Simulation summary

Formula, Symmetry, Case, Theory, Remark, Result
Ga₃P₂As, P3m1, -, LDA, without LO-TO splitting, highest zone-center phonon 373 cm⁻¹
rock-salt SnAs, Fm-3m, +2.4% shear strain between [110] and [001], PBE, -, mean Fermi velocity 13.87 10⁵ m/s